Calculated properties

r²SCAN+rVV10 gives ZnLa2Se4 (P21/m, No. 11) an average Bader charge of La of 1.87 e, an average Bader charge of Zn of 0.74 e and an average Bader charge of Se of -1.12 e.
DFT-r2SCAN predicts that ZnNi2Nb (P4/mmm, No. 123) has a Ni quadrupolar coupling magnitude of 2.57 MHz, a highest Ni NQR frequency of 1.28 MHz, an EFG Vzz (Zn) of -0.22 ×10²¹ V/m², a η of the EFG at Zn of 0.00, a Zn quadrupolar coupling magnitude of 0.644 MHz and a highest Zn NQR frequency of 0.193 MHz.